First-principles data

Q: What does HSE06 on r²SCAN geometries give for an O atom (bonded to 3 In and 1 Ga; to 2 In and 1 Ga without the defect; 2.65 Å from the defect) at an O vacancy (charge 0; the missing O was bonded to 2 In and 2 Ga; nearest metals Ga at 1.7 Å, In at 1.8 Å, In at 2.4 Å, Ga at 2.5 Å and In at 3.3 Å) in amorphous InGaZnO4 of low density (5.53 g/cm³) (remark: such values missed their lab check; a learned potential made the glass)?
A: The electric quadrupole coupling constant C_Q of the O-17 nucleus is 2.83 MHz.